First-principles data

Compound	Symmetry	Theory	Remark	Formation enthalpy [eV atom⁻¹]	expt.
Pd2Fe3	P4/mmm	SevenNet-l3i5 (machine-learned potential)	-	-0.11	-
stishovite (SiO2)	P42/mnm	MS2	doubtful: it includes the strain energy of another functional's geometry	-2.82	formation enthalpy -874.4 kJ/mol (stishovite, 298 K)